First-principles data

Calculations on KMg2AlF8 in C2/m with r2SCAN+SOC yield a valence-band spin-splitting energy of 0.00 meV, a valence-band spin-splitting coefficient α of 0.00 eV Å, a conduction band spin-splitting energy of 0.00 meV and a spin-splitting coefficient α_CB of 0.00 eV Å.

With r2SCAN+SOC, we obtain for La3WO6(BO3) in P63 a valence-band spin-splitting energy of 6 meV, a conduction band spin-splitting energy of 7 meV and a spin-splitting coefficient α_CB of 0.05 eV Å.

With r2SCAN+SOC, we obtain for C8H20S2Si2 in P-1 a valence-band spin-splitting energy of 0.00 meV, a valence-band spin-splitting coefficient α of 0.00 eV Å, a conduction band spin-splitting energy of 0.00 meV and a spin-splitting coefficient α_CB of 0.00 eV Å.

Calculations on In2ThSnTe4 in P2/m with r2SCAN+SOC yield a valence-band spin-splitting energy of 0.00 meV, a valence-band spin-splitting coefficient α of 0.00 eV Å, a conduction band spin-splitting energy of 0.00 meV and a spin-splitting coefficient α_CB of 0.00 eV Å.